Relaxed structures from a DFT study of S substituting for Ir at the coincidence interface of IrAl(110) with Ta-terminated WC-type TaN(0001)

They can include metastable forms and reference structures, such as a clean host or a free molecule. Learned potentials proposed many of the starting structures, and made any amorphous part.

A periodic cell (Al54Ir53N48STa64), relaxed in r2SCAN with the first 50 atoms held:
220
Lattice="8.9807 4.2335 0 -8.9807 8.4671 0 -0.5475 1.3397 24.128" pbc="T T T"
Ir -3.8 4.729 0.184
Ir -0.781 4.679 0.174
Ir 2.305 4.663 0.249
Al 0.721 6.828 0.224
Al 3.76 6.801 0.234
Al -5.242 6.853 0.241
Al -2.272 6.851 0.223
Ir -0.743 9.007 0.238
Ir 2.211 8.989 0.209
Al -2.178 2.548 0.258
Al 0.869 2.566 0.292
Al 3.873 2.607 0.28
Ir 5.349 4.683 0.311
Ir 8.356 4.711 0.299
Ir -6.637 8.971 0.268
Ir -3.69 8.994 0.253
Al -2.155 11.092 0.263
Al 0.787 11.089 0.253
N 6.431 4.882 20.532
N 3.621 5.139 20.525
N 0.834 5.423 20.512
N -1.95 5.707 20.502
N -4.744 5.977 20.511
N 5.324 7.54 20.527
N 2.542 7.819 20.501
N -0.244 8.087 20.492
N -3.048 8.346 20.498
N -5.87 8.606 20.514
N 1.433 10.465 20.53
N -1.383 10.711 20.544
N 0.279 13.097 20.529
N 1.943 2.751 20.558
N -0.867 3.027 20.556
N -4.211 10.957 20.553
Ta -1.684 7.385 21.946
Ta 0.398 1.987 22.042
Ta 4.907 4.146 22.007
Ta 2.093 4.402 21.99
Ta -0.686 4.708 21.983
Ta -3.432 4.993 21.979
Ta 6.559 6.486 22.028
Ta 3.816 6.78 21.996
Ta 1.089 7.094 21.966
Ta -4.498 7.653 21.966
Ta -7.346 7.911 21.991
Ta 2.78 9.493 21.986
Ta -0.026 9.739 22.005
Ta -2.857 9.975 22.02
Ta -5.717 10.211 22.03
Ta -1.227 12.38 22.002
Al -2.22 4.701 2.3
Al 0.783 4.703 2.305
Al 0.783 8.948 2.345
Al 3.767 8.939 2.318
Ir -0.689 2.587 2.404
Ir 2.316 2.582 2.433
Al 3.797 4.708 2.354
Al 6.806 4.712 2.395
Ir -6.686 6.849 2.413
Ir -3.705 6.838 2.386
Ir -0.722 6.826 2.363
Ir 2.274 6.822 2.36
Ir 5.282 6.826 2.382
Al -8.16 8.95 2.408
Al -5.171 8.954 2.398
Al -2.194 8.953 2.375
Ir -0.689 11.072 2.447
Ir -3.672 11.058 2.455
Al -2.185 2.6 4.49
Al 0.812 2.6 4.514
Al 3.805 2.6 4.535
Ir -3.688 4.716 4.468
Ir -0.695 4.715 4.467
Ir 2.298 4.713 4.484
Ir 5.295 4.719 4.512
Ir 8.294 4.718 4.532
Al -5.185 6.831 4.497
Al -2.194 6.829 4.479
Al 0.798 6.829 4.461
Al 3.791 6.832 4.463
Ir -3.683 8.945 4.526
Ir -0.693 8.945 4.503
Ir 2.298 8.95 4.464
Ir -6.673 8.951 4.537
Al -2.188 11.067 4.538
Al 0.807 11.066 4.518
Ir -0.684 2.602 6.612
Ir 2.306 2.606 6.639
Al -2.18 4.717 6.581
Al 0.81 4.721 6.591
Al 3.795 4.72 6.608
Al 6.793 4.718 6.626
Ir -6.671 6.822 6.606
Ir -3.678 6.838 6.597
Ir -0.684 6.836 6.58
Ir 5.296 6.834 6.582
Ir 2.307 6.85 6.556
Al -8.167 8.953 6.648
Al -5.18 8.954 6.649
Al -2.179 8.957 6.628
Al 0.818 8.953 6.599
Al 3.809 8.954 6.579
Ir -3.684 11.071 6.649
Ir -0.682 11.069 6.636
Al -2.21 2.612 8.723
Ir -3.669 4.719 8.663
Ir -0.682 4.724 8.669
Ir 2.309 4.744 8.684
Ir 5.295 4.728 8.711
Ir 8.275 4.731 8.73
Al -2.156 6.841 8.719
Al 0.836 6.839 8.701
Al 3.809 6.842 8.712
Al -5.161 6.85 8.748
Ir -0.656 8.949 8.708
Ir 2.334 8.947 8.679
Ir -6.68 8.958 8.741
Ir -3.66 8.962 8.725
Al 0.847 2.611 8.839
Al -2.163 11.07 8.803
Al 0.823 11.076 8.786
Al 3.756 2.603 8.878
Ir -0.843 2.675 10.834
Al 0.781 4.738 10.822
Al 3.781 4.719 10.83
Al -2.163 4.773 10.849
Ir -3.603 6.839 10.806
Ir -0.605 6.854 10.827
Al 0.924 8.947 10.834
Al 3.874 8.994 10.839
Al 6.731 4.768 10.874
Ir -6.62 6.846 10.857
Ir 2.339 6.844 10.853
Ir 5.243 6.893 10.876
Al -2.118 8.93 10.858
Al -8.271 8.983 10.853
Al -5.139 8.987 10.858
Ir -0.648 11.044 10.931
Ir -3.63 11.106 10.91
S 2.097 2.714 11.611
Ta -0.674 4.697 13.235
Ta -3.526 4.933 13.241
Ta 6.671 6.527 13.23
Ta 3.816 6.766 13.219
Ta 0.95 7.011 13.205
Ta -1.871 7.262 13.212
Ta -4.627 7.548 13.235
Ta 0.493 2.053 13.296
Ta 5.046 4.214 13.267
Ta 2.19 4.466 13.29
Ta -7.353 7.876 13.265
Ta 2.642 9.428 13.262
Ta -0.139 9.725 13.263
Ta -2.881 10.009 13.272
Ta -5.596 10.258 13.321
Ta -1.142 12.399 13.285
N 1.982 2.781 14.747
N -0.844 3.031 14.724
N 6.48 4.899 14.749
N 3.668 5.161 14.747
N 0.827 5.416 14.728
N -1.997 5.664 14.712
N -4.805 5.927 14.722
N 5.317 7.512 14.699
N 2.496 7.769 14.691
N -0.313 8.044 14.688
N -3.104 8.32 14.712
N -5.893 8.598 14.75
N 1.383 10.443 14.732
N -1.397 10.727 14.747
N -8.679 8.87 14.761
N -4.176 11.002 14.759
Ta 1.02 7.083 16.149
Ta -1.786 7.346 16.149
Ta 0.473 2.066 16.189
Ta 4.968 4.184 16.185
Ta 2.155 4.444 16.178
Ta -0.662 4.702 16.156
Ta -3.471 4.962 16.154
Ta 6.643 6.56 16.171
Ta 3.832 6.82 16.16
Ta -4.586 7.614 16.165
Ta -7.386 7.884 16.182
Ta 2.704 9.462 16.161
Ta -0.097 9.731 16.169
Ta -2.894 9.999 16.181
Ta -5.697 10.269 16.194
Ta -1.208 12.385 16.19
N 1.964 2.773 17.643
N -0.848 3.036 17.634
N 6.455 4.889 17.643
N 3.646 5.152 17.635
N 0.835 5.415 17.62
N -1.968 5.678 17.609
N -4.772 5.945 17.613
N 5.328 7.532 17.622
N 2.523 7.798 17.612
N -0.28 8.064 17.607
N -3.084 8.328 17.614
N -5.89 8.594 17.631
N -8.697 8.86 17.643
N 1.405 10.447 17.623
N -1.399 10.713 17.633
N -4.206 10.977 17.642
Ta 0.462 2.061 19.101
Ta 4.954 4.175 19.098
Ta 2.145 4.439 19.088
Ta -0.657 4.705 19.076
Ta -3.457 4.974 19.07
Ta 6.636 6.559 19.091
Ta 3.835 6.825 19.076
Ta 1.036 7.093 19.062
Ta -1.763 7.36 19.057
Ta -4.569 7.625 19.071
Ta -7.381 7.888 19.09
Ta 2.724 9.477 19.073
Ta -0.08 9.743 19.079
Ta -2.889 10.004 19.089
Ta -5.703 10.264 19.098
Ta -1.215 12.382 19.099

A periodic cell (Al54Ir53N48STa64), relaxed in r2SCAN with the first 50 atoms held:
220
Lattice="8.9807 4.2335 0 -8.9807 8.4671 0 -0.5475 1.3397 24.128" pbc="T T T"
Ir -3.8 4.729 0.184
Ir -0.781 4.679 0.174
Ir 2.305 4.663 0.249
Al 0.721 6.828 0.224
Al 3.76 6.801 0.234
Al -5.242 6.853 0.241
Al -2.272 6.851 0.223
Ir -0.743 9.007 0.238
Ir 2.211 8.989 0.209
Al -2.178 2.548 0.258
Al 0.869 2.566 0.292
Al 3.873 2.607 0.28
Ir 5.349 4.683 0.311
Ir 8.356 4.711 0.299
Ir -6.637 8.971 0.268
Ir -3.69 8.994 0.253
Al -2.155 11.092 0.263
Al 0.787 11.089 0.253
N 6.431 4.882 20.532
N 3.621 5.139 20.525
N 0.834 5.423 20.512
N -1.95 5.707 20.502
N -4.744 5.977 20.511
N 5.324 7.54 20.527
N 2.542 7.819 20.501
N -0.244 8.087 20.492
N -3.048 8.346 20.498
N -5.87 8.606 20.514
N 1.433 10.465 20.53
N -1.383 10.711 20.544
N 0.279 13.097 20.529
N 1.943 2.751 20.558
N -0.867 3.027 20.556
N -4.211 10.957 20.553
Ta -1.684 7.385 21.946
Ta 0.398 1.987 22.042
Ta 4.907 4.146 22.007
Ta 2.093 4.402 21.99
Ta -0.686 4.708 21.983
Ta -3.432 4.993 21.979
Ta 6.559 6.486 22.028
Ta 3.816 6.78 21.996
Ta 1.089 7.094 21.966
Ta -4.498 7.653 21.966
Ta -7.346 7.911 21.991
Ta 2.78 9.493 21.986
Ta -0.026 9.739 22.005
Ta -2.857 9.975 22.02
Ta -5.717 10.211 22.03
Ta -1.227 12.38 22.002
Al -2.223 4.697 2.3
Al 0.781 4.701 2.305
Al 0.783 8.944 2.344
Al 3.766 8.936 2.321
Ir -0.692 2.584 2.404
Ir 2.314 2.58 2.433
Al 3.796 4.707 2.355
Al 6.804 4.711 2.395
Ir -6.688 6.841 2.417
Ir -3.709 6.835 2.386
Ir -0.723 6.819 2.359
Ir 2.275 6.822 2.365
Ir 5.28 6.823 2.384
Al -8.161 8.947 2.408
Al -5.175 8.95 2.398
Al -2.196 8.95 2.372
Ir -0.688 11.074 2.44
Ir -3.674 11.055 2.452
Al -2.189 2.594 4.495
Al 0.804 2.595 4.516
Al 3.798 2.594 4.532
Ir -3.692 4.712 4.468
Ir -0.7 4.708 4.466
Ir 2.295 4.71 4.483
Ir 5.295 4.711 4.511
Ir 8.29 4.714 4.533
Al -5.19 6.827 4.502
Al -2.199 6.826 4.474
Al 0.794 6.825 4.459
Al 3.796 6.825 4.475
Ir -6.68 8.944 4.536
Ir -3.688 8.94 4.524
Ir -0.695 8.944 4.484
Ir 2.297 8.944 4.481
Al -2.184 11.06 4.527
Al 0.802 11.061 4.52
Ir -0.689 2.594 6.619
Ir 2.298 2.596 6.636
Al -2.184 4.712 6.578
Al 0.803 4.713 6.582
Al 3.798 4.712 6.604
Al 6.796 4.712 6.635
Ir -6.681 6.829 6.624
Ir -3.686 6.828 6.597
Ir -0.691 6.849 6.554
Ir 2.301 6.829 6.57
Ir 5.303 6.827 6.591
Al -5.183 8.947 6.642
Al -2.185 8.946 6.619
Al 0.807 8.947 6.6
Al 3.804 8.943 6.587
Ir -0.691 11.049 6.627
Ir -3.681 11.063 6.635
Al -8.18 8.945 6.654
Ir -0.679 4.73 8.642
Ir -3.673 4.702 8.655
Ir 2.306 4.726 8.678
Ir 5.286 4.725 8.706
Ir 8.281 4.71 8.747
Al -2.166 6.826 8.709
Al 0.816 6.829 8.699
Al 3.792 6.834 8.704
Ir -3.672 8.945 8.726
Ir -0.678 8.937 8.709
Ir 2.313 8.936 8.681
Ir -6.672 8.95 8.741
Al -2.133 2.603 8.821
Al 3.817 2.597 8.784
Al -5.172 6.829 8.758
Al -2.187 11.061 8.806
Al 0.799 11.066 8.8
Al 0.758 2.602 8.857
Al -2.179 4.728 10.786
Al 0.829 4.726 10.81
Ir -3.619 6.815 10.808
Ir -0.639 6.798 10.817
Ir 5.195 6.867 10.819
Al 0.866 8.932 10.828
Al 3.864 8.972 10.828
Ir 2.366 2.662 10.877
Al 3.759 4.758 10.855
Al 6.714 4.774 10.852
Ir -6.658 6.809 10.864
Ir 2.299 6.865 10.854
Al -5.169 8.939 10.881
Al -2.134 8.915 10.858
Al -8.201 9.016 10.853
Ir -3.689 11.098 10.935
Ir -0.722 11.061 10.951
S -0.772 2.897 11.605
Ta 2.204 4.47 13.243
Ta -3.518 4.943 13.233
Ta 3.811 6.766 13.215
Ta 0.953 7.013 13.205
Ta -1.863 7.279 13.215
Ta -4.613 7.561 13.246
Ta 0.571 2.048 13.301
Ta 5.032 4.205 13.27
Ta -0.662 4.705 13.273
Ta 6.636 6.53 13.28
Ta -7.343 7.876 13.266
Ta 2.649 9.428 13.258
Ta -0.129 9.742 13.271
Ta -2.876 10.013 13.269
Ta -5.642 10.276 13.264
Ta -1.135 12.406 13.299
N 2.001 2.787 14.741
N -0.833 3.033 14.736
N 3.66 5.156 14.734
N 0.837 5.42 14.729
N -1.996 5.673 14.721
N -4.802 5.926 14.72
N 5.314 7.516 14.713
N 2.495 7.776 14.69
N -0.311 8.052 14.69
N -3.101 8.329 14.714
N -5.883 8.603 14.742
N 1.392 10.448 14.735
N -1.395 10.729 14.746
N -4.188 10.999 14.739
N 6.481 4.898 14.759
N -8.677 8.873 14.764
Ta 1.021 7.086 16.149
Ta 0.479 2.069 16.192
Ta 4.967 4.184 16.182
Ta 2.157 4.447 16.168
Ta -0.657 4.706 16.167
Ta -3.47 4.965 16.154
Ta 6.645 6.562 16.182
Ta 3.832 6.821 16.159
Ta -1.784 7.351 16.151
Ta -4.584 7.617 16.164
Ta -7.382 7.887 16.182
Ta 2.707 9.463 16.162
Ta -0.094 9.734 16.17
Ta -2.895 10.003 16.176
Ta -5.695 10.271 16.183
Ta -1.205 12.388 16.194
N 1.967 2.775 17.64
N -0.844 3.037 17.637
N 6.455 4.89 17.645
N 3.646 5.152 17.632
N 0.839 5.417 17.62
N -1.968 5.681 17.613
N -4.77 5.947 17.613
N 5.327 7.534 17.625
N 2.525 7.799 17.612
N -0.278 8.067 17.609
N -3.083 8.332 17.614
N -5.887 8.597 17.629
N -8.694 8.862 17.644
N 1.407 10.449 17.623
N -1.399 10.714 17.632
N -4.205 10.978 17.638
Ta 0.464 2.062 19.101
Ta 4.954 4.175 19.097
Ta 2.147 4.439 19.086
Ta -0.656 4.707 19.078
Ta -3.456 4.976 19.071
Ta 6.637 6.559 19.093
Ta 3.835 6.825 19.076
Ta 1.037 7.094 19.062
Ta -1.763 7.362 19.057
Ta -4.568 7.626 19.071
Ta -7.38 7.889 19.089
Ta 2.724 9.478 19.073
Ta -0.079 9.744 19.079
Ta -2.889 10.005 19.088
Ta -5.702 10.265 19.095
Ta -1.214 12.383 19.1

A periodic cell (Al54Ir53N48STa64), relaxed in r2SCAN with the first 50 atoms held:
220
Lattice="8.9807 4.2335 0 -8.9807 8.4671 0 -0.5475 1.3397 24.128" pbc="T T T"
Ir -3.8 4.729 0.184
Ir -0.781 4.679 0.174
Ir 2.305 4.663 0.249
Al 0.721 6.828 0.224
Al 3.76 6.801 0.234
Al -5.242 6.853 0.241
Al -2.272 6.851 0.223
Ir -0.743 9.007 0.238
Ir 2.211 8.989 0.209
Al -2.178 2.548 0.258
Al 0.869 2.566 0.292
Al 3.873 2.607 0.28
Ir 5.349 4.683 0.311
Ir 8.356 4.711 0.299
Ir -6.637 8.971 0.268
Ir -3.69 8.994 0.253
Al -2.155 11.092 0.263
Al 0.787 11.089 0.253
N 6.431 4.882 20.532
N 3.621 5.139 20.525
N 0.834 5.423 20.512
N -1.95 5.707 20.502
N -4.744 5.977 20.511
N 5.324 7.54 20.527
N 2.542 7.819 20.501
N -0.244 8.087 20.492
N -3.048 8.346 20.498
N -5.87 8.606 20.514
N 1.433 10.465 20.53
N -1.383 10.711 20.544
N 0.279 13.097 20.529
N 1.943 2.751 20.558
N -0.867 3.027 20.556
N -4.211 10.957 20.553
Ta -1.684 7.385 21.946
Ta 0.398 1.987 22.042
Ta 4.907 4.146 22.007
Ta 2.093 4.402 21.99
Ta -0.686 4.708 21.983
Ta -3.432 4.993 21.979
Ta 6.559 6.486 22.028
Ta 3.816 6.78 21.996
Ta 1.089 7.094 21.966
Ta -4.498 7.653 21.966
Ta -7.346 7.911 21.991
Ta 2.78 9.493 21.986
Ta -0.026 9.739 22.005
Ta -2.857 9.975 22.02
Ta -5.717 10.211 22.03
Ta -1.227 12.38 22.002
Al -2.229 4.699 2.303
Al 0.778 4.699 2.304
Al 3.756 8.938 2.33
Ir -0.7 2.584 2.403
Ir 2.309 2.568 2.422
Al 3.789 4.705 2.352
Al 6.798 4.71 2.394
Ir -6.695 6.841 2.425
Ir -3.714 6.834 2.391
Ir -0.728 6.823 2.365
Ir 2.267 6.825 2.365
Ir 5.272 6.824 2.384
Al -8.17 8.944 2.409
Al -5.18 8.946 2.397
Al -2.2 8.948 2.377
Al 0.779 8.946 2.355
Ir -0.695 11.069 2.448
Ir -3.678 11.054 2.453
Al -2.206 2.598 4.491
Al 0.794 2.594 4.502
Al 3.787 2.594 4.521
Ir -3.702 4.712 4.475
Ir -0.709 4.709 4.467
Ir 2.286 4.689 4.461
Ir 5.281 4.716 4.511
Ir 8.275 4.715 4.534
Al -5.205 6.821 4.515
Al -2.206 6.824 4.482
Al 0.789 6.818 4.468
Al 3.776 6.822 4.474
Ir -6.693 8.943 4.54
Ir -3.704 8.94 4.526
Ir -0.711 8.942 4.505
Ir 2.282 8.946 4.501
Al -2.203 11.062 4.531
Al 0.789 11.057 4.534
Ir -0.7 2.603 6.61
Ir 2.282 2.603 6.629
Al -2.176 4.72 6.588
Al 0.806 4.726 6.585
Al 3.776 4.729 6.609
Al 6.761 4.722 6.633
Ir -3.702 6.831 6.603
Ir -0.709 6.834 6.577
Ir 2.289 6.82 6.556
Ir 5.293 6.834 6.595
Ir -6.709 6.854 6.638
Al 0.779 8.922 6.639
Al 3.802 8.919 6.618
Al -5.21 8.956 6.649
Al -2.225 8.95 6.624
Ir -3.716 11.078 6.637
Ir -0.727 11.067 6.64
Al -8.211 8.956 6.654
Al -2.188 2.638 8.747
Ir -3.589 4.7 8.674
Ir -0.624 4.753 8.676
Ir 2.31 4.756 8.699
Ir 5.262 4.755 8.732
Al -2.171 6.831 8.724
Al 0.871 6.921 8.706
Al 3.75 6.934 8.723
Ir -0.797 8.927 8.704
Ir -3.752 9.002 8.74
S 2.314 9.591 8.7
Al 0.787 2.63 8.774
Al 3.742 2.627 8.799
Ir 8.221 4.759 8.755
Al -5.048 6.929 8.784
Ir -6.744 8.963 8.767
Al -2.261 11.083 8.812
Al 0.599 11.147 8.83
Ir -3.619 6.814 10.832
Ir -0.613 6.851 10.827
Al -2.188 8.912 10.849
Al 0.867 8.899 10.778
Al 3.904 8.954 10.849
Ir -0.736 2.68 10.893
Ir 2.21 2.655 10.921
Al -2.128 4.763 10.856
Al 0.806 4.763 10.874
Al 3.744 4.752 10.881
Al 6.696 4.756 10.905
Ir -6.744 6.812 10.909
Ir 2.357 6.854 10.894
Ir 5.304 6.895 10.878
Al -5.233 8.942 10.885
Al -8.289 8.977 10.9
Ir -3.808 11.097 10.945
Ir -0.827 11.043 10.956
Ta -3.505 4.935 13.248
Ta 6.685 6.534 13.234
Ta 3.828 6.768 13.226
Ta 0.962 7.01 13.212
Ta -1.854 7.277 13.222
Ta -0.119 9.737 13.244
Ta 0.537 2.067 13.252
Ta 5.043 4.215 13.29
Ta 2.196 4.464 13.273
Ta -0.662 4.703 13.254
Ta -4.596 7.575 13.25
Ta -7.324 7.893 13.283
Ta 2.661 9.422 13.253
Ta -2.87 10.023 13.264
Ta -5.64 10.288 13.264
Ta -1.124 12.416 13.308
N 1.994 2.787 14.728
N -0.822 3.037 14.713
N 3.671 5.164 14.745
N 0.84 5.421 14.728
N -1.987 5.673 14.72
N -4.796 5.931 14.719
N 5.333 7.515 14.705
N 2.506 7.778 14.692
N -0.303 8.057 14.69
N -3.093 8.335 14.719
N -5.874 8.613 14.747
N 1.399 10.451 14.724
N -1.384 10.734 14.736
N -4.18 11.005 14.738
N 6.494 4.907 14.758
N -8.662 8.882 14.763
Ta 0.484 2.072 16.18
Ta 4.975 4.187 16.186
Ta 2.162 4.448 16.172
Ta -0.652 4.708 16.16
Ta -3.463 4.968 16.156
Ta 6.654 6.565 16.172
Ta 3.84 6.824 16.161
Ta 1.028 7.089 16.151
Ta -1.777 7.354 16.152
Ta -4.578 7.621 16.166
Ta -7.377 7.89 16.183
Ta 2.712 9.467 16.159
Ta -0.088 9.737 16.163
Ta -2.888 10.007 16.174
Ta -5.691 10.275 16.18
Ta -1.197 12.391 16.193
N 1.97 2.776 17.637
N -0.84 3.039 17.632
N 6.461 4.893 17.643
N 3.651 5.154 17.633
N 0.842 5.419 17.619
N -1.963 5.683 17.611
N -4.766 5.949 17.613
N 5.334 7.535 17.622
N 2.529 7.801 17.612
N -0.274 8.07 17.607
N -3.079 8.335 17.614
N -5.883 8.6 17.629
N -8.69 8.865 17.642
N 1.41 10.45 17.622
N -1.394 10.716 17.631
N -4.201 10.98 17.637
Ta 0.466 2.063 19.099
Ta 4.956 4.176 19.097
Ta 2.148 4.44 19.086
Ta -0.654 4.707 19.076
Ta -3.454 4.977 19.071
Ta 6.64 6.561 19.091
Ta 3.838 6.826 19.076
Ta 1.039 7.095 19.062
Ta -1.76 7.363 19.057
Ta -4.566 7.628 19.071
Ta -7.378 7.891 19.089
Ta 2.727 9.48 19.072
Ta -0.077 9.745 19.078
Ta -2.886 10.006 19.087
Ta -5.7 10.267 19.095
Ta -1.212 12.384 19.099

A slab (Al54Ir53N48STa64), relaxed in r2SCAN with the first 50 atoms held:
220
Lattice="8.9807 4.2335 0 -8.9807 8.4671 0 0 0 34.85" pbc="T T F"
N -1.95 5.707 13.745
N 2.542 7.819 13.743
N -0.244 8.087 13.735
N -3.048 8.346 13.741
N 0.279 0.396 13.771
N 4.77 2.49 13.796
N 1.943 2.751 13.801
N -0.867 3.027 13.798
N 6.431 4.882 13.774
N 3.621 5.139 13.768
N 0.834 5.423 13.755
N -4.744 5.977 13.754
N 5.324 7.54 13.77
N -5.87 8.606 13.757
N 1.433 10.465 13.773
N -1.383 10.711 13.787
Ta 7.754 3.913 15.245
Ta 4.907 4.146 15.25
Ta 2.093 4.402 15.232
Ta -0.686 4.708 15.226
Ta -3.432 4.993 15.222
Ta 3.816 6.78 15.239
Ta 1.089 7.094 15.209
Ta -1.684 7.385 15.189
Ta -4.498 7.653 15.209
Ta -7.346 7.911 15.234
Ta 2.78 9.493 15.228
Ta -0.026 9.739 15.248
Ta 3.264 1.744 15.273
Ta 0.398 1.987 15.285
Ta 6.559 6.486 15.271
Ta -2.857 9.975 15.262
Ir -1.328 6.019 17.545
Ir 1.797 1.844 17.639
Al -2.725 3.888 17.629
Al 6.279 3.965 17.634
Ir 1.757 6.003 17.62
Ir -4.348 6.069 17.555
Al 3.213 8.14 17.605
Al -5.789 8.193 17.612
Al -2.82 8.19 17.594
Al 0.174 8.168 17.595
Ir -4.238 10.334 17.624
Ir -1.291 10.347 17.609
Ir 1.663 10.329 17.58
Al 0.239 12.428 17.623
Ir -1.173 1.817 17.67
Al 0.322 3.906 17.663
Al 3.326 3.947 17.651
Ir 4.801 6.023 17.682
Ta 3.279 1.808 6.509
Ta 0.472 2.071 6.51
Ta -2.334 2.335 6.509
Ta 7.769 3.925 6.51
Ta 4.963 4.188 6.51
Ta 2.157 4.451 6.508
Ta -0.649 4.716 6.504
Ta -3.456 4.981 6.502
Ta 3.841 6.833 6.505
Ta 1.035 7.098 6.501
Ta -1.772 7.364 6.5
Ta -4.579 7.63 6.503
Ta -7.386 7.894 6.507
Ta 2.718 9.481 6.502
Ta -0.088 9.747 6.503
Ta -2.895 10.011 6.506
N 0.283 0.398 7.985
N 4.774 2.515 7.984
N 1.967 2.778 7.985
N -0.839 3.042 7.984
N 6.457 4.895 7.986
N 3.651 5.159 7.983
N 0.846 5.423 7.979
N -1.96 5.689 7.976
N -4.766 5.955 7.976
N 5.336 7.54 7.98
N 2.531 7.807 7.977
N -0.275 8.073 7.975
N -3.082 8.338 7.976
N -5.89 8.602 7.981
N 1.408 10.454 7.978
N -1.399 10.719 7.981
Ta 3.28 1.801 9.416
Ta 0.472 2.064 9.418
Ta -2.334 2.328 9.415
Ta 7.771 3.918 9.416
Ta 4.963 4.18 9.416
Ta 2.157 4.444 9.413
Ta -0.649 4.709 9.409
Ta -3.453 4.975 9.406
Ta 3.842 6.826 9.409
Ta 1.037 7.092 9.403
Ta -1.768 7.358 9.401
Ta -4.575 7.624 9.405
Ta -7.383 7.888 9.412
Ta 2.722 9.476 9.406
Ta -0.084 9.741 9.408
Ta -2.892 10.005 9.412
N 0.283 0.394 10.876
N 4.774 2.51 10.876
N 1.964 2.772 10.878
N -0.843 3.036 10.876
N 6.455 4.889 10.878
N 3.649 5.153 10.874
N 0.844 5.419 10.866
N -1.959 5.687 10.861
N -4.762 5.955 10.861
N 5.335 7.536 10.87
N 2.534 7.805 10.862
N -0.269 8.073 10.857
N -3.077 8.337 10.859
N -5.888 8.599 10.868
N 1.412 10.454 10.865
N -1.396 10.717 10.871
Ta 3.278 1.799 12.335
Ta 0.464 2.061 12.34
Ta -2.342 2.325 12.334
Ta 7.767 3.916 12.336
Ta 4.955 4.175 12.337
Ta 2.148 4.439 12.328
Ta -0.653 4.707 12.321
Ta -3.453 4.978 12.316
Ta 3.838 6.826 12.322
Ta 1.041 7.096 12.309
Ta -1.759 7.364 12.303
Ta -4.567 7.629 12.314
Ta -7.38 7.891 12.328
Ta 2.728 9.482 12.316
Ta -0.077 9.747 12.321
Ta -2.888 10.007 12.328
Al -5.767 6.041 19.701
Al -2.778 6.037 19.68
Al 0.228 6.041 19.682
Al 3.243 6.045 19.727
Ir -1.275 8.159 19.734
Ir 1.721 8.164 19.732
Al 0.231 10.281 19.725
Al 0.266 1.814 19.781
Al 3.255 1.816 19.771
Ir -1.246 3.924 19.77
Ir 1.762 3.914 19.794
Ir 4.757 3.924 19.82
Ir 7.74 3.937 19.815
Al 6.252 6.047 19.769
Ir -7.241 8.175 19.788
Ir -4.26 8.17 19.758
Ir 4.725 8.162 19.753
Al -2.745 10.284 19.751
Ir -4.254 6.046 21.844
Ir -1.259 6.047 21.836
Ir 1.736 6.047 21.834
Al 0.24 8.156 21.847
Ir -1.248 1.818 21.891
Ir 1.747 1.809 21.894
Al -2.755 3.934 21.868
Al 0.245 3.933 21.878
Al 3.243 3.93 21.89
Al 6.248 3.926 21.912
Ir 4.734 6.05 21.874
Al -5.75 8.158 21.888
Al -2.758 8.156 21.867
Al 3.231 8.162 21.855
Ir -4.242 10.27 21.885
Ir -1.249 10.267 21.869
Ir 1.738 10.276 21.855
Al 0.249 12.394 21.906
Ir 1.739 8.155 23.947
Al 0.252 1.804 24.019
Al 3.236 1.805 24.019
Ir -1.256 3.928 23.965
Ir 1.738 3.936 23.965
Ir 4.727 3.922 23.98
Ir 7.735 3.925 23.995
Al -5.747 6.043 23.997
Al -2.751 6.044 23.983
Al 0.245 6.044 23.976
Al 3.229 6.048 23.988
Al 6.225 6.044 24.001
Ir -7.238 8.158 23.989
Ir -4.25 8.155 23.972
Ir -1.246 8.16 23.951
Ir 4.729 8.169 23.961
Al -2.75 10.276 24.001
Al 0.257 10.282 24
Ir -1.258 1.798 26.043
Ir -1.242 6.037 26.027
Ir 1.735 6.045 26.049
Ir 4.722 6.047 26.042
Ir -4.241 6.056 26.048
Ir -1.244 10.294 26.036
Ir 1.752 1.759 26.082
Al -2.759 3.923 26.135
Al 0.245 3.917 26.129
Al 3.214 3.922 26.137
Al 6.199 3.927 26.133
Al -2.722 8.162 26.08
Al 0.266 8.168 26.12
Al 3.226 8.169 26.126
Ir -4.244 10.257 26.066
Ir 1.754 10.327 26.07
Al -5.751 8.156 26.232
Al -8.645 8.161 26.329
Ir -1.264 3.926 28.111
Ir 1.709 3.873 28.126
Ir 4.669 3.915 28.124
Ir 7.633 3.937 28.117
Ir -1.254 8.141 28.077
Ir 1.745 8.22 28.121
Ir 4.707 8.173 28.118
Ir -4.083 8.138 28.178
Al 0.174 1.791 28.265
Al 3.209 1.792 28.346
Al -2.721 5.994 28.333
Al 3.197 6.045 28.343
Al -5.76 6.068 28.332
Al 0.267 6.051 28.323
Al 6.165 6.059 28.344
Al 0.177 10.284 28.256
Al -2.756 10.302 28.351
S -6.025 8.183 29.551
